{"formula": "wurtzite ZnO", "sg": "P63mc", "case": "Ag on Zn's site next to Mg on Zn's site, charge +1, spin 1, about C1 symmetry, nucleus: Ag with 4 O at 2.08 to 2.13 Å, part of the defect and with the most spin", "xc": "PBEsol on HSE06 geometries", "remark": "transition-metal guests' couplings missed their lab check; the orbital term is left out, and may be large", "isotropic ¹⁰⁷Ag hf constant [MHz]": 28.5, "axial component b of the ¹⁰⁷Ag hyperfine tensor (A_∥ = A_iso + 2b) [MHz]": -3.90}